Computed values

At the r2SCAN with half a core hole level, an O atom (neighbours Ga at 1.87 Å (which has 4 O), Ga at 2.01 Å (5 O), Zn at 2.06 Å (4 O), Zn at 2.08 Å (4 O)) in a-In–Ga–Zn–O with cation ratio In:Ga:Zn = 1:1:4 (sample 2, generated by quenching, no defect introduced, smeared by 1 eV, energy axis anchored to the peak position measured for ZnO) (remark: not checked against measurements; a learned potential made the glass) shows an absorption cross-section at the only O K-edge peak of 1.48 Mb.
At the LAK with a full core hole on r2SCAN geometries level, an O atom (neighbours Ga at 1.85 Å (which has 4 O), Ga at 1.86 Å (4 O), In at 2.13 Å (4 O); 2.95 Å from the defect) at an O vacancy (charge 0; the missing O was bonded to 3 In and 1 Ga; nearest metals In at 1.5 Å, In at 2.1 Å, Ga at 2.5 Å, In at 2.8 Å and Ga at 3.5 Å) in InGaZnO4 in the amorphous state (smeared by 1 eV, energy axis anchored to the peak position measured for ZnO) (remark: not checked against measurements; a learned potential made the glass) shows an O K-edge absorption cross section at the 1st of 4 peaks of 1.08 Mb, a peak absorption cross section at the oxygen K edge (2nd peak out of 4) of 0.99 Mb, an O K-edge XANES intensity at the top of peak 3 of 4 (as a cross section) of 0.53 Mb and an O K-edge XAS intensity at the top of peak 4 of 4 (as a cross section) of 0.39 Mb.
At the LAK with a full core hole on r2SCAN geometries level, an O atom (neighbours Zn at 1.88 Å (which has 3 O), Zn at 2.06 Å (4 O), Zn at 2.06 Å (4 O), In at 2.19 Å (6 O)) in amorphous InZnO_x (In/Zn = 1/3) (sample 4, generated by quenching, no defect introduced, smeared by 1 eV, energy axis anchored to the peak position measured for ZnO) (remark: not checked against measurements; a learned potential made the glass) shows an O K-edge absorption cross section at the 1st of 3 peaks of 0.84 Mb, a peak absorption cross section at the oxygen K edge (2nd peak out of 3) of 1.00 Mb and an O K-edge XANES intensity at the top of peak 3 of 3 (as a cross section) of 0.37 Mb.
According to r2SCAN with half a core hole, an O atom (neighbours Zn at 1.91 Å (which has 4 O), Zn at 1.93 Å (4 O), In at 2.09 Å (6 O)) in a-In–Ga–Zn–O with cation ratio In:Ga:Zn = 1:1:2 (sample 3, generated by quenching, no defect introduced, smeared by 1 eV, energy axis anchored to the peak position measured for ZnO) (remark: not checked against measurements; a learned potential made the glass) has an O K-edge absorption cross section at the 1st of 3 peaks of 1.08 Mb, a peak absorption cross section at the oxygen K edge (2nd peak out of 3) of 0.98 Mb and an O K-edge XANES intensity at the top of peak 3 of 3 (as a cross section) of 0.75 Mb.
At the r2SCAN with a full core hole level, an O atom (neighbours Zn at 1.89 Å (which has 4 O), Zn at 1.98 Å (4 O), In at 2.08 Å (6 O), In at 2.32 Å (6 O)) in a-In–Ga–Zn–O with cation ratio In:Ga:Zn = 5:1:3 (sample 3, generated by quenching, no defect introduced, smeared by 1 eV, energy axis anchored to the peak position measured for ZnO) (remark: not checked against measurements; a learned potential made the glass) shows an O K-edge absorption cross section at the 1st of 3 peaks of 0.84 Mb, a peak absorption cross section at the oxygen K edge (2nd peak out of 3) of 0.80 Mb and an O K-edge XANES intensity at the top of peak 3 of 3 (as a cross section) of 0.77 Mb.
At the r2SCAN with a full core hole level, an O atom (of a hydroxyl; neighbours Zn at 2.08 Å (which has 5 O), In at 2.27 Å (6 O), In at 2.32 Å (6 O); H at 0.971 Å; 0.97 Å from the defect) at interstitial H (charge +1; as a hydroxyl; nearest metals Zn at 2.4 Å, In at 2.5 Å, In at 2.8 Å, Ga at 2.9 Å and Zn at 2.9 Å) in a-In–Ga–Zn–O with cation ratio In:Ga:Zn = 1:3:2 (smeared by 1 eV, energy axis anchored to the peak position measured for ZnO) (remark: not checked against measurements; a learned potential made the glass) shows an O K-edge absorption cross section at the 1st of 2 peaks of 1.31 Mb and a peak absorption cross section at the oxygen K edge (2nd peak out of 2) of 0.99 Mb.
At the r2SCAN with half a core hole level, an O atom (neighbours Zn at 2.04 Å (which has 4 O), Zn at 2.07 Å (4 O), In at 2.15 Å (5 O), In at 2.21 Å (6 O); 2.74 Å from the defect) at an O vacancy (charge 0; the missing O was bonded to 2 In and 2 Zn; nearest metals Zn at 1.6 Å, In at 2.0 Å, Zn at 2.1 Å, In at 2.3 Å and Zn at 3.4 Å) in amorphous InZnO_x (In/Zn = 1/1) (smeared by 1 eV, energy axis anchored to the peak position measured for ZnO) (remark: not checked against measurements; a learned potential made the glass; it may ionize in a larger cell) shows an O K-edge absorption cross section at the 1st of 2 peaks of 0.85 Mb and a peak absorption cross section at the oxygen K edge (2nd peak out of 2) of 1.10 Mb.
At the r2SCAN with a full core hole level, the mean spectrum of 32 random O atoms in amorphous In-Ga-Zn oxide (In:Ga:Zn = 4:1:1) (defect-free, 1 eV broadening, energy scale calibrated to ZnO's measured peak) (remark: not checked against measurements; a learned potential made the glass) shows an O K-edge absorption cross section at the 1st of 2 peaks of 0.93 Mb and a peak absorption cross section at the oxygen K edge (2nd peak out of 2) of 0.77 Mb.